First-principles data

compound, space group, system, theory, result
RbKCdO₂, I4mm, "(110) surface plane, 5.6 Å thick film", SOGGA, calculated band gap 1.81 eV
beta-MgMoO₄, C2/m, -, r2SCAN meta-GGA, lattice constant a 10.28 Å; lattice constant b 9.258 Å; lattice constant c 7.041 Å; β of the conventional cell 107.3 °
YAu, -, "(100) surface slab, thickness ~11 Å, Pd replacing the outermost Au atoms", DFT-LDA, work function 3.03 eV
NiCu5, Amm2, "neutral Cu-on-Ni antisite, 36-atom cell", GGA-PBEsol, density of states within about 0.4 eV of the Fermi level 0.476 states/eV per atom